First-principles data

crystal  symmetry  system  method  remark  result
3C-silicon carbide  -  Na_C, defect charge +3, Na in a relaxed off-site position, scattering by free carriers excluded, 1e20 defects per cm³  r2SCAN + T-matrix and Boltzmann transport  this method missed its lab check on dopants that give free carriers; the defect's scattering is probably a little low; rough, as an atom is too loosely held to be harmonic  lattice thermal conductivity κL at 200 K 148 W/m-K; lattice thermal conductivity κL at 400 K 114 W/m-K; lattice thermal conductivity κL at 600 K 89.9 W/m-K
α-cristobalite SiO2(101) with 4.9 single silanols per nm²  -  etch step (*O)3Zr(OH) + HF(g) + H2O(g) → (*O)3ZrF + H2O(g) + H2O(g) (HF replacing OH, with H2O as the proton's relay; Zr in place of the reacting Si atom), 1.63 nm² cell  HSE06-D3(BJ)//r2SCAN+rVV10 with a CCSD(T) cluster correction  not checked against measurements  net energy change from isolated reactants to isolated products -0.49 eV; reaction energy from separated reactants to adsorbed products -1.52 eV; E_des (both gaseous products together) 1.03 eV
a-InGaZnO (In:Ga:Zn = 4:1:1)  -  Zn atom (bonded to 4 O at 1.87 to 2.11 Å), pristine, quenched model 1  LAK on r2SCAN geometries  such values missed their lab check; a learned potential made the glass  ⁶⁷Zn quadrupolar coupling constant C_Q -31.3 MHz
wurtzite Ga0.75Sc0.25N with Al on 33.3% of the cation sites  -  stress-free, one quasi-random Ga20Al16Sc12N48 cell  r2SCAN meta-GGA  not checked against measurements  c-axis longitudinal speed of sound under open-circuit conditions 8.07 km/s
gaseous Al(NH2)  -  name: amidoaluminium  CCSD(T)//ωB97X-D3(BJ)  -  vertical ionization energy 8.54 eV
gaseous Sn(CF3)  -  name: (trifluoromethyl)tin  binary-encounter-Bethe (BEB) theory on Hartree-Fock orbitals with an ωB97M-V threshold  not checked against measurements  electron-impact total ionization cross section (TICS) at 8 eV 0.0487 Å²; electron-impact total ionization cross section (TICS) at 10 eV 0.495 Å²; electron-impact total ionization cross section (TICS) at 12 eV 1.05 Å²; electron-impact total ionization cross section (TICS) at 15 eV 1.81 Å²; electron-impact total ionization cross section (TICS) at 20 eV 3.01 Å²; electron-impact total ionization cross section (TICS) at 30 eV 5.25 Å²
interstitial La atom in organosilicate glass (SiCOH) with one methyl per three Si atoms  -  averaged over the lowest-energy site in each cell  HSE06 on r2SCAN geometries  not checked against measurements; the glass is a bond-switching model  double donor level (2+/1+) above Ev 2.51 eV; donor level (1+/0) above Ev 5.76 eV
Zr-doped anatase TiO2 (1 Zr replacing Ti per 8 f.u.)  -  space group P-42m, zero stress  HSE06 on r2SCAN+rVV10 geometries  not checked against measurements  computed band gap 3.68 eV
2H-WS2  P63/mmc  interstitial Au  r2SCAN+rVV10 with HSE06 band edges  a lower state may be missing  q_max (stable charge states) 1 e; minimum stable charge q_min -1 e
pristine TiN(100)  -  reaction butanal → C4H7O* + H* (by C-H scission, on the surface's metal atoms), simulation cell cross-section 1.16 nm²  RPBE//r2SCAN+rVV10  not checked against measurements  E(adsorbed products) − E(separated reactants) 0.18 eV
gallium nitride (GaN)  -  Pt_i, lowest-energy configuration for each charge state  DD-r2SCAN  not checked against measurements  lowest principal value of the elastic dipole tensor for q = +2, EF = E_VBM (positive = expansive) 26.4 eV; intermediate principal value of the force dipole tensor (elastic dipole, positive for dilation of the crystal) in the +2 charge state, EF at the valence band top 29.4 eV; maximum eigenvalue of the elastic dipole tensor Pij for q = +2 and EF = E_VBM (positive = expansive) 32.8 eV
ferroelectric o-phase (Pca21) Hf0.5Zr0.5O2 (001) layer between two grounded Mo (110) contacts  -  8 cation planes thick, ordered alloy, bcc Mo strained to fit the film, abrupt single-domain model, polarization counted from cubic fluorite, with 1/2 O added and 1/2 H added for each outermost cation at its top interface, polarized away from the top interface, at the interface that the polarization points away from  r2SCAN+rVV10  not checked against measurements  number of contacts per unit area between film Zr and electrode Mo atoms 10.1 per nm²; min. contact length (film Zr to electrode Mo) 3.15 Å; avg. contact length, film Zr to electrode Mo 3.53 Å; number of contacts per unit area between film Hf and electrode Mo atoms 10.1 per nm²; min. contact length (film Hf to electrode Mo) 3.16 Å; avg. contact length, film Hf to electrode Mo 3.47 Å
gaseous CoCl2(py)  -  name: dichloro(pyridine)cobalt  ωB97M-V//ωB97X-D3(BJ)  -  ground-state spin multiplicity (2S + 1) 4
pristine NiAl(110)  -  Cl atom (bonded to Ta, and to Al of the surface; one of 4 alike) of intact adsorbed TaCl5, surface coverage 1.08 nm⁻²  RPBE ΔSCF on r2SCAN+rVV10 geometries  not checked against measurements  ΔEB(Cl 2p3/2) vs. TaCl5(g) (Cl bound to Ta, 2.32 Å from its heavy neighbor) after adding the work function Φ of the adsorbate-free surface -1.90 eV
rutile TiO2 with 1 Ga for Ti and 1 Ta for Ti in 8 formula units  -  lowest arrangement found, stress-free, space group Cm  r2SCAN+rVV10  not checked against measurements  largest O displacement magnitude u_max from ideal positions 0.03 Å
a-InGaZnO (In:Ga:Zn = 3:1:1)  -  O atom (of a hydroxyl; neighbours In at 2.14 Å (which has 4 O), In at 2.25 Å (6 O), In at 2.40 Å (6 O); H at 0.990 Å; 0.99 Å from the defect) at interstitial H (charge +1; as a hydroxyl; nearest metals In at 2.6 Å, In at 2.7 Å, In at 2.8 Å, Ga at 2.8 Å and In at 3.0 Å), broadened by 1 eV, energy scale aligned to the experimental peak of ZnO  r2SCAN with a full core hole  not checked against measurements; a learned potential made the glass  O K-edge XAS peak cross-section (1st of 2 peaks) 0.89 Mb; oxygen K-edge photoabsorption cross section at peak 2 of 2 1.55 Mb
paratellurite (tellurium dioxide)  -  W_Te  r2SCAN with HSE06 band edges  such peaks were too low in GaN  PL band maximum ħω_max for radiative capture of a VBM hole in charge state +1 0.74 eV
SiHOCH(CH3)2* on Si-terminated C54-TiSi2(111)  -  -  r2SCAN+rVV10//rev-vdW-DF2  the same calculation in rev-vdW-DF2 missed its lab check  formation energy referenced to gas-phase CH4, H2O, SiH4 and H2 0.91 eV
free-standing (100) film of 3 cation layers cut from body-centred tetragonal (P42/mnm) AlN  -  clean slab, indexed to a 5.3 × 5.3 × 3.1 Å bulk cell  r2SCAN+rVV10  this method missed its lab check  cation layer 1–2 spacing change vs. bulk (layer 1 at surface, avg. of both sides) -7.2 %
thermal atomic layer deposition of Rh on Rh(111) from RhCl3 and B2H6, with RhCl3 dosed first  -  doses: 10 Pa for 2 s then 100 Pa for 10 s, with 5 s purges  a mean-field microkinetic model on rev-vdW-DF2 (worse than guessing on published processes)  this model missed its lab check; saturation is unsure, as dense layers rebuild the surface; the film may be impure; near this end, growth may be false, as a reactant would probably just condense  maximum ALD window temperature in a 50–400 °C scan 325 °C
aqueous cleavage of the B-O bond of B(OH)2-OSi(OH)3 (a cluster model of borosilicate glass) by HF with HCl  -  associative reaction path, 1 M etchant as a preformed complex, 3 added explicit waters  ωB97M-V/C-PCM//B3LYP-D4  this method missed its lab check  relative Gibbs energy of the pre-reactive complex (25 °C, separated reactants as zero) 28.6 kJ mol⁻¹; ΔG_TS1 referenced to the separate reactants (B–F bond making and H transfer, T = 25 °C) 36.7 kJ mol⁻¹; relative free energy ΔG of the adduct IM1 at 25 °C (separated reactants taken as zero) 27.3 kJ mol⁻¹; relative Gibbs energy of the adduct INT2 (25 °C, separated reactants as zero) 29.6 kJ mol⁻¹; relative Gibbs energy of TS3 (B-O scission, 25 °C, separated reactants = 0) 32.1 kJ mol⁻¹; Gibbs free energy of the product complex relative to the separated reactants at 25 °C 14.1 kJ mol⁻¹
gaseous In(SiCl3)Cl2  -  name: dichloro(trichlorosilyl)indium  PBE0-D3(BJ)//ωB97X-D3(BJ)  not checked against measurements  vertical ionization energy 10.11 eV; adiabatic ionization energy (AIE) 9.43 eV; vertical electron affinity 1.15 eV; electron affinity E(optimized neutral) − E(optimized anion) 2.41 eV; first VDE of the corresponding monoanion 3.39 eV
gaseous CoCp(CO)⁺  -  quartet, cation of: carbonyl(cyclopentadienyl)cobalt  PBE0-D3(BJ)//ωB97X-D3(BJ)  the doublet is spin-contaminated, so the true gap may differ much; a ground state's spin is unsure  electronic spin-state splitting E_doublet − E_quartet 0.21 eV
N on O's site in amorphous In-Ga-Zn oxide (In:Ga:Zn = 1:2:1)  -  at an O site originally bonded to Ga at 1.86 Å, In at 2.06 Å, In at 2.16 Å  HSE06 hybrid DFT  a learned potential made the glass; not checked against measurements, and a related check on crystals missed; a single hole may be bound too weakly; one site in one model; may include the glass's own relaxation  donor level (1+/0) below Ec 1.06 eV; acceptor level (0/1-) below Ec 0.72 eV; donor level (1+/0) above Ev 1.64 eV; acceptor level (0/1-) above Ev 1.98 eV